{"compound": "Rb₂TeO₂F₄", "space_group": "#87", "system": "-2.25% [100] uniaxial strain, lateral dimensions fixed", "method": "r2SCAN", "optical transition energy (median) [eV]": 12.88}
{"compound": "Sc5Pt4Li", "space_group": "P4/mmm", "method": "PBEsol", "density of states within about 0.2 eV of the Fermi energy [states/eV per atom]": 0.698}
{"compound": "HfNbN", "space_group": "#129", "method": "rSCAN", "mean atomic volume [Å³/atom]": 13.9}
{"compound": "Ta₄V₆GeSi", "space_group": "#164", "system": "(0001)-plane biaxial strain: -1%", "method": "PBEsol", "mean atomic volume [Å³/atom]": 14.3}
{"compound": "TiC", "space_group": "#194", "system": "pressurized to 4 GPa", "method": "HSE06", "density of states within about 0.2 eV of the Fermi energy [states/eV per atom]": 0.166, "avg. Fermi velocity v_F [10⁵ m/s]": 6.187}
{"compound": "Zn₃Cu₂O₅", "space_group": "#71", "method": "SevenNet-l3i5 (machine-learned potential)", "lowest Γ-point phonon frequency excluding acoustic modes (imaginary reported as negative) [cm⁻¹]": -257.2}
{"compound": "YGe₃", "space_group": "#139", "system": "using the YSi₃ cell parameters", "method": "PBEsol", "K_0 [GPa]": 137}
{"compound": "BiAs₂ScSe₂Te₄", "space_group": "#6", "method": "r²SCAN+rVV10", "enthalpy of formation [eV per atom]": -0.40}
{"compound": "ScBi₃Sb₂S₉", "space_group": "#156", "method": "r²SCAN+D3(BJ)", "calculated E_gap [eV]": 0.68}
{"compound": "FeCo₅Al₄", "space_group": "#123", "method": "PBEsol", "density of states within about 0.2 eV of the Fermi energy [states/eV per atom]": 0.444, "degree of spin polarisation around E_F [%]": 16.43, "Hill shear modulus [GPa]": 110.5, "polycrystalline Young's modulus (Hill) [GPa]": 279.3, "second-order elastic constant C11 [GPa]": 301.9, "second-order elastic constant C12 [GPa]": 136.2}
{"compound": "LiMgPtAs", "space_group": "#216", "method": "rMS-RPBEl", "calculated E_gap [eV]": 0.00}
{"compound": "RbSnTe₂", "space_group": "#140", "method": "vdW-DF-cx", "density of states within about 0.2 eV of the Fermi energy [states/eV per atom]": 0.339}
{"compound": "Zr6CrAs2", "space_group": "P-62m", "method": "r2SCAN", "enthalpy of formation [eV per atom]": -0.64}
{"compound": "TiRuPt2Si5", "space_group": "P3m1", "system": "-1.5% uniaxial strain along [0001]", "method": "MACE-MPA-0 (machine-learned potential)", "mean atomic volume [Å³/atom]": 16.2}
{"compound": "Sb₂InSn", "space_group": "#123", "system": "(001)-plane biaxial strain: -2%", "method": "r²SCAN-L", "⟨σ_∥⟩ (tension positive) [GPa]": -3.183}
{"compound": "LiF₂H", "space_group": "#166", "method": "PBEsol", "calculated smallest valence-to-conduction band gap at the same k-point [eV]": 8.325}
{"compound": "ScAuSn", "space_group": "P63/mmc", "method": "OFR2", "enthalpy of formation [eV per atom]": -0.60}
{"compound": "RbAgF6", "space_group": "R-3m", "method": "HSE06", "unit-cell parameter a [Å]": 7.877, "unit cell dimension c [Å]": 7.665, "crystallographic density D_x [g/cm3]": 3.717, "mean nearest-neighbour (NN) spacing [Å]": 2.025}
{"compound": "LuInCu2Te4", "space_group": "P2/m", "method": "r2SCAN", "enthalpy of formation [eV per atom]": -0.57}
{"compound": "Ag₂Li₂TiS₄", "space_group": "#121", "method": "PET-OMat-S (machine-learned potential)", "second-order elastic constant C44 [GPa]": 12.21, "ν (Hill average)": 0.325, "polycrystalline longitudinal elastic wave velocity v_l [km/s]": 4.110, "shear sound speed (polycrystalline) [km/s]": 2.095, "Debye temperature from elastic constants [K]": 251.8}
{"compound": "LiLuO₂", "space_group": "#141", "system": "(110)-plane biaxial strain: +1.5%", "method": "r2SCAN", "electron effective mass [m₀]": 0.44}
{"compound": "NaCuZrSe₃", "space_group": "#63", "method": "r2SCAN", "mean atomic volume [Å³/atom]": 22.1}
{"compound": "Fe7Ni", "space_group": "Pmmm", "system": "-1.5% biaxial strain in the (001) plane", "method": "HSE06", "calculated E_gap [eV]": 0.00}
{"compound": "C₅H₄F₂OS₂", "space_group": "#15", "method": "r²SCAN+D3(BJ)", "remark": "doubtful", "electron effective mass [m₀]": 2.20}